PtAl2 in Fm-3m (fluorite-type structure, under a constant hydrostatic pressure of 8 GPa, in tension along [100], other stresses relaxed, stress and strain counted from the hydrostatic state) was studied in r²SCAN (remark: past the first instability in r2SCAN), where its H(ε = 10%) − H(ε = 0) in tension equals 43.6 meV per atom, its H(ε = 12.5%) − H(ε = 0) in tension equals 65.2 meV per atom, its H(ε = 15%) − H(ε = 0) in tension equals 90.8 meV per atom, its H(ε = 17.5%) − H(ε = 0) in tension equals 120.8 meV per atom, its H(ε = 20%) − H(ε = 0) in tension equals 155.3 meV per atom and its H(ε = 22.5%) − H(ε = 0) in tension equals 195.3 meV per atom.

Within r²SCAN, cobalt aluminide (CoAl) in Pm-3m, #221 (under a constant hydrostatic pressure of 8 GPa, in shear on (110) along [001], other stresses relaxed, stress and strain counted from the hydrostatic state) (remark: run without spin, though a magnetic state lies lower at the highest stress) is found to have a ΔH_strain at 21% shear strain of 231.0 meV per atom, a ΔH_strain at 24.5% shear strain of 297.8 meV per atom, a ΔH_strain at 28% shear strain of 367.0 meV per atom, a ΔH_strain at 31.5% shear strain of 436.5 meV per atom and a ΔH_strain at 35% shear strain of 505.2 meV per atom.